{"compound": "Pd5Cu5B2", "space_group": "F-43m", "system": "r2SCAN structure", "method": "r2SCAN + Boltzmann transport with a constant mean free path", "remark": "this method missed its lab check; may not be converged; the bands' parts of the mean Hall coefficient nearly cancel, so unequal scattering could change even its sign", "ordinary RH (295 K, B → 0) [×10⁻¹⁰ m³/C]": -1.99}
{"compound": "YZnAl", "space_group": "P6_3/mmc", "system": "r2SCAN structure", "method": "r2SCAN + spin-orbit coupling + Boltzmann transport with a constant relaxation time", "remark": "the same calculation in r2SCAN missed its lab check on Hall coefficients for a constant mean free path", "initial slope dρ_H/dB of the ordinary Hall resistivity for B ∥ a at 295 K (negative if electron-like) [×10⁻¹⁰ m³/C]": 1.08, "ordinary Hall coefficient R0 in the low-field limit (T = 295 K, H ∥ c, negative for electrons) [×10⁻¹⁰ m³/C]": 3.01, "orientation-averaged normal Hall coefficient at 295 K (low field, negative for n-type conduction) [×10⁻¹⁰ m³/C]": 1.72}
{"compound": "YRu3B2", "space_group": "P6/mmm", "system": "r2SCAN structure", "method": "r2SCAN + Boltzmann transport with a constant mean free path", "remark": "this method missed its lab check; the bands' parts of the mean Hall coefficient nearly cancel, so unequal scattering could change even its sign", "initial slope dρ_H/dB of the ordinary Hall resistivity for B ∥ a at 295 K (negative if electron-like) [×10⁻¹⁰ m³/C]": 0.290, "ordinary Hall coefficient R0 in the low-field limit (T = 295 K, H ∥ c, negative for electrons) [×10⁻¹⁰ m³/C]": 0.382, "orientation-averaged normal Hall coefficient at 295 K (low field, negative for n-type conduction) [×10⁻¹⁰ m³/C]": 0.321}
{"compound": "Lu2ReC2", "space_group": "Pnma", "system": "r2SCAN structure, axes b < a < c", "method": "LAK + Boltzmann transport with a constant relaxation time", "remark": "the same calculation in r2SCAN missed its lab check on Hall coefficients for a constant mean free path", "initial slope dρ_H/dB of the ordinary Hall resistivity for B ∥ a at 295 K (negative if electron-like) [×10⁻¹⁰ m³/C]": -3.85, "ordinary RH (B ∥ b, B → 0, 295 K) [×10⁻¹⁰ m³/C]": 10.6, "ordinary Hall coefficient R0 in the low-field limit (T = 295 K, H ∥ c, negative for electrons) [×10⁻¹⁰ m³/C]": -4.54, "orientation-averaged normal Hall coefficient at 295 K (low field, negative for n-type conduction) [×10⁻¹⁰ m³/C]": 0.732}
{"compound": "YRuSi", "space_group": "Pnma", "system": "r2SCAN structure, axes b < a < c", "method": "HSE06 + Boltzmann transport with a constant relaxation time", "remark": "the same calculation in r2SCAN missed its lab check on Hall coefficients for a constant mean free path; so anisotropic that a polycrystal's value can lie far from the mean", "initial slope dρ_H/dB of the ordinary Hall resistivity for B ∥ a at 295 K (negative if electron-like) [×10⁻¹⁰ m³/C]": 0.142, "ordinary RH (B ∥ b, B → 0, 295 K) [×10⁻¹⁰ m³/C]": 14.4, "ordinary Hall coefficient R0 in the low-field limit (T = 295 K, H ∥ c, negative for electrons) [×10⁻¹⁰ m³/C]": 3.31, "orientation-averaged normal Hall coefficient at 295 K (low field, negative for n-type conduction) [×10⁻¹⁰ m³/C]": 5.95}
{"compound": "CrSi2-type tantalum digermanide", "system": "r2SCAN structure", "method": "HSE06 + Boltzmann transport with a constant mean free path", "remark": "the same calculation in r2SCAN missed its lab check", "initial slope dρ_H/dB of the ordinary Hall resistivity for B ∥ a at 295 K (negative if electron-like) [×10⁻¹⁰ m³/C]": 3.27, "ordinary Hall coefficient R0 in the low-field limit (T = 295 K, H ∥ c, negative for electrons) [×10⁻¹⁰ m³/C]": 5.39, "orientation-averaged normal Hall coefficient at 295 K (low field, negative for n-type conduction) [×10⁻¹⁰ m³/C]": 3.98}
{"compound": "CaZnSn", "space_group": "P6_3mc", "system": "r2SCAN structure", "method": "r2SCAN + Boltzmann transport with a constant relaxation time", "remark": "this method missed its lab check on Hall coefficients for a constant mean free path; the mean Hall coefficient's sign depends on the scattering that is assumed", "initial slope dρ_H/dB of the ordinary Hall resistivity for B ∥ a at 295 K (negative if electron-like) [×10⁻¹⁰ m³/C]": 81.1, "ordinary Hall coefficient R0 in the low-field limit (T = 295 K, H ∥ c, negative for electrons) [×10⁻¹⁰ m³/C]": 48.5, "orientation-averaged normal Hall coefficient at 295 K (low field, negative for n-type conduction) [×10⁻¹⁰ m³/C]": 70.3}
{"compound": "Sr2Pd2Al", "space_group": "Fdd2", "system": "r2SCAN structure, axes c < a < b", "method": "HSE06 + Boltzmann transport with a constant relaxation time", "remark": "the same calculation in r2SCAN missed its lab check on Hall coefficients for a constant mean free path; the mean Hall coefficient's sign depends on the scattering that is assumed", "initial slope dρ_H/dB of the ordinary Hall resistivity for B ∥ a at 295 K (negative if electron-like) [×10⁻¹⁰ m³/C]": -10.7, "ordinary RH (B ∥ b, B → 0, 295 K) [×10⁻¹⁰ m³/C]": -3.98, "ordinary Hall coefficient R0 in the low-field limit (T = 295 K, H ∥ c, negative for electrons) [×10⁻¹⁰ m³/C]": -16.0, "orientation-averaged normal Hall coefficient at 295 K (low field, negative for n-type conduction) [×10⁻¹⁰ m³/C]": -10.2}
{"compound": "B11 ZrAg", "space_group": "P4/nmm", "system": "r2SCAN structure", "method": "r2SCAN + Boltzmann transport with a constant relaxation time", "remark": "this method missed its lab check on Hall coefficients for a constant mean free path; a component's sign depends on the scattering that is assumed", "initial slope dρ_H/dB of the ordinary Hall resistivity for B ∥ a at 295 K (negative if electron-like) [×10⁻¹⁰ m³/C]": 1.04, "ordinary Hall coefficient R0 in the low-field limit (T = 295 K, H ∥ c, negative for electrons) [×10⁻¹⁰ m³/C]": 1.02, "orientation-averaged normal Hall coefficient at 295 K (low field, negative for n-type conduction) [×10⁻¹⁰ m³/C]": 1.03}
{"compound": "NiAs-type PtSb", "system": "r2SCAN structure", "method": "PBEsol + Boltzmann transport with a constant mean free path", "remark": "the same calculation in r2SCAN missed its lab check", "initial slope dρ_H/dB of the ordinary Hall resistivity for B ∥ a at 295 K (negative if electron-like) [×10⁻¹⁰ m³/C]": -1.01, "ordinary Hall coefficient R0 in the low-field limit (T = 295 K, H ∥ c, negative for electrons) [×10⁻¹⁰ m³/C]": -1.97, "orientation-averaged normal Hall coefficient at 295 K (low field, negative for n-type conduction) [×10⁻¹⁰ m³/C]": -1.33}
{"compound": "CdMo6S8", "space_group": "R-3", "system": "r2SCAN structure", "method": "HSE06 + Boltzmann transport with a constant relaxation time", "remark": "the same calculation in r2SCAN missed its lab check on Hall coefficients for a constant mean free path", "initial slope dρ_H/dB of the ordinary Hall resistivity for B ∥ a at 295 K (negative if electron-like) [×10⁻¹⁰ m³/C]": 2.94, "ordinary Hall coefficient R0 in the low-field limit (T = 295 K, H ∥ c, negative for electrons) [×10⁻¹⁰ m³/C]": -6.98, "orientation-averaged normal Hall coefficient at 295 K (low field, negative for n-type conduction) [×10⁻¹⁰ m³/C]": -0.369}
{"compound": "η2-CuAl", "system": "r2SCAN structure, axes b < c < a", "method": "HSE06 + Boltzmann transport with a constant mean free path", "remark": "the same calculation in r2SCAN missed its lab check", "orientation-averaged normal Hall coefficient at 295 K (low field, negative for n-type conduction) [×10⁻¹⁰ m³/C]": 1.46}
{"compound": "Ir2P", "space_group": "Fm-3m", "system": "r2SCAN structure", "method": "PBEsol + Boltzmann transport with a constant mean free path", "remark": "the same calculation in r2SCAN missed its lab check; the lattice has imaginary phonons at 295 K in one or more functionals", "ordinary RH (295 K, B → 0) [×10⁻¹⁰ m³/C]": 2.28}
{"compound": "LiPdH", "space_group": "P4/mmm", "system": "r2SCAN structure", "method": "r2SCAN + Boltzmann transport with a constant mean free path", "remark": "this method missed its lab check; a component's sign depends on the scattering that is assumed", "initial slope dρ_H/dB of the ordinary Hall resistivity for B ∥ a at 295 K (negative if electron-like) [×10⁻¹⁰ m³/C]": -3.12, "ordinary Hall coefficient R0 in the low-field limit (T = 295 K, H ∥ c, negative for electrons) [×10⁻¹⁰ m³/C]": 3.33, "orientation-averaged normal Hall coefficient at 295 K (low field, negative for n-type conduction) [×10⁻¹⁰ m³/C]": -0.967}
{"compound": "Mg2TiIr5B2", "space_group": "P4/mbm", "system": "r2SCAN structure", "method": "LAK + Boltzmann transport with a constant relaxation time", "remark": "the same calculation in r2SCAN missed its lab check on Hall coefficients for a constant mean free path; the mean Hall coefficient's sign depends on the scattering that is assumed; so anisotropic that a polycrystal's value can lie far from the mean", "initial slope dρ_H/dB of the ordinary Hall resistivity for B ∥ a at 295 K (negative if electron-like) [×10⁻¹⁰ m³/C]": 4.54, "ordinary Hall coefficient R0 in the low-field limit (T = 295 K, H ∥ c, negative for electrons) [×10⁻¹⁰ m³/C]": -12.2, "orientation-averaged normal Hall coefficient at 295 K (low field, negative for n-type conduction) [×10⁻¹⁰ m³/C]": -1.05}
{"compound": "NbRu", "space_group": "P4/mmm", "system": "r2SCAN structure", "method": "r2SCAN + spin-orbit coupling + Boltzmann transport with a constant relaxation time", "remark": "the same calculation in r2SCAN missed its lab check on Hall coefficients for a constant mean free path; the lattice has imaginary phonons at 295 K in one or more functionals; the mean Hall coefficient's sign depends on the scattering that is assumed", "initial slope dρ_H/dB of the ordinary Hall resistivity for B ∥ a at 295 K (negative if electron-like) [×10⁻¹⁰ m³/C]": 0.380, "ordinary Hall coefficient R0 in the low-field limit (T = 295 K, H ∥ c, negative for electrons) [×10⁻¹⁰ m³/C]": 0.729, "orientation-averaged normal Hall coefficient at 295 K (low field, negative for n-type conduction) [×10⁻¹⁰ m³/C]": 0.496}
{"compound": "L12 ZrRh3", "method": "RPBE + Boltzmann transport with electron-phonon scattering", "remark": "the same calculation in r2SCAN missed its lab check on Hall coefficients for a constant mean free path", "ordinary RH (295 K, B → 0) [×10⁻¹⁰ m³/C]": 2.50, "295 K carrier Hall mobility (phonon scattering only) [cm2/V·s]": 18}
{"compound": "LuPtSn", "space_group": "P-62m", "system": "r2SCAN structure", "method": "r2SCAN + spin-orbit coupling + Boltzmann transport with a constant relaxation time", "remark": "the same calculation in r2SCAN missed its lab check on Hall coefficients for a constant mean free path; so anisotropic that a polycrystal's value can lie far from the mean", "initial slope dρ_H/dB of the ordinary Hall resistivity for B ∥ a at 295 K (negative if electron-like) [×10⁻¹⁰ m³/C]": 4.64, "ordinary Hall coefficient R0 in the low-field limit (T = 295 K, H ∥ c, negative for electrons) [×10⁻¹⁰ m³/C]": 37.6, "orientation-averaged normal Hall coefficient at 295 K (low field, negative for n-type conduction) [×10⁻¹⁰ m³/C]": 15.6}
{"compound": "IrBi2", "space_group": "P21/c", "system": "r2SCAN structure, axes b < a < c", "method": "HSE06 + Boltzmann transport with a constant mean free path", "remark": "the same calculation in r2SCAN missed its lab check; without dispersion, so weakly bound layers or chains may lie too far apart; its Fermi surface is small, so slight doping could change this greatly; so anisotropic that a polycrystal's value can lie far from the mean", "orientation-averaged normal Hall coefficient at 295 K (low field, negative for n-type conduction) [×10⁻¹⁰ m³/C]": 36.2}
{"compound": "BaNiSn3", "space_group": "I4mm", "system": "r2SCAN structure", "method": "r2SCAN + Boltzmann transport with a constant mean free path", "remark": "this method missed its lab check; the bands' parts of the mean Hall coefficient nearly cancel, so unequal scattering could change even its sign", "initial slope dρ_H/dB of the ordinary Hall resistivity for B ∥ a at 295 K (negative if electron-like) [×10⁻¹⁰ m³/C]": 1.51, "ordinary Hall coefficient R0 in the low-field limit (T = 295 K, H ∥ c, negative for electrons) [×10⁻¹⁰ m³/C]": 2.69, "orientation-averaged normal Hall coefficient at 295 K (low field, negative for n-type conduction) [×10⁻¹⁰ m³/C]": 1.90}
{"compound": "La2Au", "space_group": "Pnma", "system": "r2SCAN structure, axes b < a < c", "method": "HSE06 + Boltzmann transport with a constant mean free path", "remark": "the same calculation in r2SCAN missed its lab check; a component's sign depends on the scattering that is assumed; so anisotropic that a polycrystal's value can lie far from the mean", "initial slope dρ_H/dB of the ordinary Hall resistivity for B ∥ a at 295 K (negative if electron-like) [×10⁻¹⁰ m³/C]": 1.66, "ordinary RH (B ∥ b, B → 0, 295 K) [×10⁻¹⁰ m³/C]": 7.14, "ordinary Hall coefficient R0 in the low-field limit (T = 295 K, H ∥ c, negative for electrons) [×10⁻¹⁰ m³/C]": -0.194, "orientation-averaged normal Hall coefficient at 295 K (low field, negative for n-type conduction) [×10⁻¹⁰ m³/C]": 2.87}
{"compound": "beta-TiCu3", "system": "axes a < c < b", "method": "r2SCAN + Boltzmann transport with electron-phonon scattering", "remark": "this method missed its lab check on Hall coefficients for a constant mean free path; so anisotropic that a polycrystal's value can lie far from the mean; may not be converged", "initial slope dρ_H/dB of the ordinary Hall resistivity for B ∥ a at 295 K (negative if electron-like) [×10⁻¹⁰ m³/C]": -0.795, "ordinary RH (B ∥ b, B → 0, 295 K) [×10⁻¹⁰ m³/C]": -0.534, "ordinary Hall coefficient R0 in the low-field limit (T = 295 K, H ∥ c, negative for electrons) [×10⁻¹⁰ m³/C]": -0.296, "orientation-averaged normal Hall coefficient at 295 K (low field, negative for n-type conduction) [×10⁻¹⁰ m³/C]": -0.542, "phonon-limited Hall mobility at 295 K from direction-averaged transport coefficients [cm2/V·s]": 1.9}
{"compound": "LaNi5P3", "space_group": "Cmcm", "system": "r2SCAN structure, axes a < c < b", "method": "r2SCAN + spin-orbit coupling + Boltzmann transport with a constant relaxation time", "remark": "the same calculation in r2SCAN missed its lab check on Hall coefficients for a constant mean free path", "initial slope dρ_H/dB of the ordinary Hall resistivity for B ∥ a at 295 K (negative if electron-like) [×10⁻¹⁰ m³/C]": 4.01, "ordinary RH (B ∥ b, B → 0, 295 K) [×10⁻¹⁰ m³/C]": -0.094, "ordinary Hall coefficient R0 in the low-field limit (T = 295 K, H ∥ c, negative for electrons) [×10⁻¹⁰ m³/C]": 3.36, "orientation-averaged normal Hall coefficient at 295 K (low field, negative for n-type conduction) [×10⁻¹⁰ m³/C]": 2.42}
{"compound": "Ru5Si3", "space_group": "Pbam", "system": "r2SCAN structure, axes c < a < b", "method": "r2SCAN + spin-orbit coupling + Boltzmann transport with a constant mean free path", "remark": "the same calculation in r2SCAN missed its lab check; the mean Hall coefficient's sign depends on the scattering that is assumed; so anisotropic that a polycrystal's value can lie far from the mean", "initial slope dρ_H/dB of the ordinary Hall resistivity for B ∥ a at 295 K (negative if electron-like) [×10⁻¹⁰ m³/C]": -0.150, "ordinary RH (B ∥ b, B → 0, 295 K) [×10⁻¹⁰ m³/C]": 0.938, "ordinary Hall coefficient R0 in the low-field limit (T = 295 K, H ∥ c, negative for electrons) [×10⁻¹⁰ m³/C]": 0.210, "orientation-averaged normal Hall coefficient at 295 K (low field, negative for n-type conduction) [×10⁻¹⁰ m³/C]": 0.333}